Calculated properties

CaIrIn<sub>5</sub> in P4/mmm, No. 123 by r²SCAN -> elastic constant (C11) 129 GPa, elastic constant (C12) 34.2 GPa, elastic constant (C13) 46.3 GPa, elastic constant (C33) 100 GPa, elastic constant (C44) 37.4 GPa, elastic constant (C66) 29.1 GPa
Mn2OF3 in Pnma by r2SCAN+U shifted to the HSE06 gap -> onset of direct absorption at 1 per μm 2.77 eV, theoretical onset above band gap 0.11 eV, onset of direct absorption at 10 per μm 2.92 eV, direct absorption at 589 nm 0.00 per μm, efficiency of an ideal solar cell 0.5 μm thick by direct absorption 7.1 %
Fr<sub>2</sub>NaCmF<sub>6</sub> in Fm-3m, No. 225 by r2SCAN shifted to the HSE06 gap -> onset of direct absorption at 10 per μm 7.86 eV, direct absorption at 589 nm 0.00 per μm, efficiency of an ideal solar cell 0.5 μm thick by direct absorption 0.0 %
CaSnB<sub>12</sub> in Fm-3m, No. 225 by r²SCAN -> elastic constant (C11) 426 GPa, elastic constant (C12) 20.3 GPa, elastic constant (C44) 43.5 GPa
C<sub>14</sub>H<sub>34</sub>B<sub>18</sub>CoOS<sub>4</sub> in P1, No. 1 by r2SCAN+rVV10 -> energy above hull 202 meV/atom, cohesive energy 4.57 eV/atom, density 1.48 g/cm³
Al<sub>2</sub>SeS<sub>2</sub> in C2/m, No. 12 by r2SCAN+rVV10 -> elastic constant (C11) 27.8 GPa, elastic constant (C12) 15.7 GPa, elastic constant (C13) 2.4 GPa, elastic constant (C22) 156 GPa, elastic constant (C23) 27.5 GPa, elastic constant (C33) 134 GPa
Ti<sub>2</sub>CoP in P2<sub>1</sub>/m, No. 11 by r²SCAN -> resistivity times mean free path along worst axis 19.8 ×10⁻¹⁶ Ω m²
Zr<sub>2</sub>CuP in Amm2, No. 38 by r²SCAN -> mean Bader basin volume (Zr) 15.4 Å³, mean Bader basin volume (Cu) 17.0 Å³, mean Bader basin volume (P) 20.6 Å³
Ga(NO2)(NO3)4 in C2 by r2SCAN+rVV10 shifted to the HSE06 gap -> refractive index at long wavelengths 1.66, electronic permittivity 2.75, refractive index at 589 nm 1.69, birefringence at long wavelengths 0.080, birefringence at 589 nm 0.088, Abbe number 32
MnAmO<sub>3</sub> in Pnma, No. 62 by r2SCAN+U -> field gradient Vzz (Mn) -0.75 ×10²¹ V/m², field gradient's asymmetry (Mn) 0.63, quadrupole coupling size (Mn) 5.95 MHz, highest NQR line (Mn) 1.67 MHz
Sr3Pd4Al2 in C2/m by r²SCAN -> field gradient Vzz (Al) 2.96 ×10²¹ V/m², field gradient's asymmetry (Al) 0.23, quadrupole coupling size (Al) 10.5 MHz, highest NQR line (Al) 3.12 MHz
SrRhZn<sub>2</sub>Ga in P4/mmm, No. 123 by r²SCAN -> electrons per atom (filled shells, Rh 4d) 8.7, band centre from the Fermi level (filled shells, Rh 4d) -3.11 eV, electrons per atom (filled shells, Zn 3d) 10, band centre from the Fermi level (filled shells, Zn 3d) -7.40 eV, electrons per atom (filled shells, Ga 4s) 1.5, band centre from the Fermi level (filled shells, Ga 4s) -6.53 eV
Sr<sub>2</sub>RuZn<sub>6</sub> in P-3m1, No. 164, 99Ru Mössbauer resonance by r²SCAN -> isomer shift against Ru metal (Ru) -0.41 mm/s, quadrupole coupling (Ru) 0.04 mm/s, field gradient Vzz (Ru) 0.57 ×10²¹ V/m², field gradient's asymmetry (Ru) 0.00
C<sub>4</sub>H<sub>6</sub>ClLiN<sub>2</sub> in Pca2<sub>1</sub>, No. 29 by r2SCAN+rVV10 -> hole mass (along c) 1.0 m_e
Ca<sub>3</sub>Pd<sub>7</sub>Ag<sub>2</sub> in R-3m, No. 166 by r²SCAN (remark: metallic, and in good metals electrons carry most of the heat) -> bulk over shear modulus 2.79, longitudinal sound speed 4.44 km/s, transverse sound speed 2.19 km/s, mean sound speed 2.46 km/s, Debye temperature 275 K, minimum lattice thermal conductivity 0.69 W/(m K)
Cs<sub>2</sub>TlBr<sub>3</sub> in C2/m, No. 12 by r2SCAN+rVV10 -> band centre from the valence band top (filled shells, Br 4p) -1.04 eV
AsTeS<sub>3</sub> in P2<sub>1</sub>/c, No. 14 by r2SCAN+rVV10 -> electrons per atom (filled shells, S 3p) 4.4, band centre from the valence band top (filled shells, S 3p) -3.42 eV
NaLiSb<sub>2</sub>S<sub>4</sub> in C2, No. 5 by r²SCAN -> formation energy -0.78 eV/atom
Mn<sub>3</sub>Pd<sub>12</sub>Te in P4/mmm, No. 123 by r²SCAN -> mean Bader charge (Mn) 0.97 e, mean Bader charge (Pd) -0.27 e, mean Bader charge (Te) 0.36 e
Pr3NiGa10 in Pmmm by r²SCAN -> reflectance (450 nm) 52 %, reflectance (550 nm) 55 %, reflectance (633 nm) 57 %, reflectance (650 nm) 56 %
MgS in R3m, No. 160 by r2SCAN shifted to the HSE06 gap -> onset of direct absorption at 1 per μm 4.56 eV, theoretical onset above band gap 0.03 eV, onset of direct absorption at 10 per μm 5.47 eV, direct absorption at 589 nm 0.00 per μm, efficiency of an ideal solar cell 0.5 μm thick by direct absorption 0.0 %
Ge2TeS in P21/m by r2SCAN shifted to the HSE06 gap -> theoretical onset above band gap 0.33 eV, onset of direct absorption at 10 per μm 1.33 eV
Li<sub>2</sub>Mg(SeO<sub>3</sub>)<sub>2</sub> in P-3, No. 147 by r2SCAN+rVV10 -> theoretical least direct gap 4.72 eV
YTi2Zn9 in R-3m by r²SCAN -> magnetisation 0.18 T, spin polarisation at Fermi level -4 %